Computed values

r²SCAN+rVV10 predicts that a single Zn atom adsorbed on the bare (-111) surface of monoclinic HfO2 has a nearest-neighbor O distance at the saddle point of the minimum-barrier hop of 2.72 Å, a saddle-point height over the outermost atom of the clean surface, lowest-energy hopping path of 2.17 Å, a q_Bader at the saddle point of the easiest hop of 0.03 e and an absolute Hirshfeld spin moment of the adatom at the saddle point of the easiest hop of 0.00 μB.

r²SCAN+rVV10 predicts that a single Ag adatom on bare rutile TiO2(110) (remark: may depend on the cell and k-mesh; depends on the slab's thickness) has a shortest distance to an O atom at the most stable adsorption site of 2.27 Å, a height above the topmost atom of the clean surface at the most stable adsorption site of 1.34 Å, a net Bader charge at the lowest-energy adsorption site of 0.73 e and a Hirshfeld spin moment (absolute value) of the adsorbed atom at its global-minimum adsorption site of 0.00 μB.

r²SCAN+rVV10 gives a single V adatom on bare α-quartz SiO2(0001), closed by siloxane bridges a shortest distance to an O atom at the most stable adsorption site of 2.30 Å, a height above the topmost atom of the clean surface at the most stable adsorption site of 2.22 Å, a net Bader charge at the lowest-energy adsorption site of 0.11 e and a Hirshfeld spin moment (absolute value) of the adsorbed atom at its global-minimum adsorption site of 4.69 μB.

r²SCAN+rVV10 predicts that a single Na atom adsorbed on the bare (-111) surface of monoclinic ZrO2 has a shortest distance to an O atom at the most stable adsorption site of 2.26 Å, a height above the topmost atom of the clean surface at the most stable adsorption site of 1.47 Å, a net Bader charge at the lowest-energy adsorption site of 0.81 e and a Hirshfeld spin moment (absolute value) of the adsorbed atom at its global-minimum adsorption site of 0.21 μB.

rev-vdW-DF2 predicts that a single Pt adatom on bare RuO2(110) has a shortest distance to an O atom at the most stable adsorption site of 1.94 Å, a height above the topmost atom of the clean surface at the most stable adsorption site of 1.08 Å, a net Bader charge at the lowest-energy adsorption site of 0.17 e and a Hirshfeld spin moment (absolute value) of the adsorbed atom at its global-minimum adsorption site of 0.02 μB.

r²SCAN+rVV10 predicts that an isolated Zn adatom on O-terminated TiN(111) (a full O monolayer in place of the next N layer) (remark: an idealized termination) has a nearest-neighbor O distance at the saddle point of the minimum-barrier hop of 3.24 Å, a saddle-point height over the outermost atom of the clean surface, lowest-energy hopping path of 2.78 Å, a q_Bader at the saddle point of the easiest hop of 0.08 e and an absolute Hirshfeld spin moment of the adatom at the saddle point of the easiest hop of 0.00 μB.